Calculated properties

thermal ALD of Mo on Mo(110) from MoCp2Cl2, then O3, then H2, doses: 10 Pa for 2 s then 100 Pa for 10 s then 100 Pa for 10 s, with 5 s purges by a mean-field microkinetic model on rev-vdW-DF2 (worse than guessing on published processes) (remark: this model missed its lab check; the precursor already loosens a ligand as it lands; the model has no sink for the precursor's carbon, so any that stays limits growth; saturation is unsure, as dense layers rebuild the surface; no growth of Mo, with solid C favoured; that may be false, as this functional puts deposition too far uphill) → net number of Mo atoms deposited per unit area per cycle at 100 °C 0.00 atoms/nm², net number of Mo atoms deposited per unit area per cycle at 200 °C 0.00 atoms/nm²
thermal atomic layer deposition of Mo5Si3 from MoCl4 followed by SiH2Cl2 on the Si-terminated Mo5Si3(110) surface, doses: 10 Pa for 2 s then 100 Pa for 10 s, with 5 s purges by a mean-field microkinetic model on RPBE//rev-vdW-DF2 (worse than guessing on published processes) (remark: this model missed its lab check; some by-products' volatility is assumed; no growth of Mo5Si3; that may be false, as this functional puts deposition too far uphill; the amount may depend on the film's assumed reach) → net number of Mo atoms deposited per unit area per cycle at 300 °C 0.039 atoms/nm², net number of Si atoms deposited per unit area per cycle at 300 °C 0.051 atoms/nm²